First-principles data

1. Mo(NMe2)4 adsorbed on amorphous SiO2 with 2.1 OSiMe3 and 2.1 OH per nm², molecularly adsorbed at 0.69 per nm²: ωB97M-V//r2SCAN+rVV10 (remark: not checked against measurements; one small patch, and a learned potential made the glass; the surface is metastable, as it has a lower form) adsorption energy (negative if bound) -0.81 eV